DFT results

Calculations on a Cd-on-Al substitution in cubic CaMgAl4 [#216] (6.25% Cd doping) with PBEsol yield an electronic DOS in a window of about ±0.4 eV centered on the Fermi energy of 0.523 states/eV per atom.
Calculations on a Na-on-Pb substitution (next to 4 Se and 2 Te) in orthorhombic Pb3SnSe3Te [#38] (1-in-12 replacement) with PBEsol yield a substitutional energy of -0.62 eV.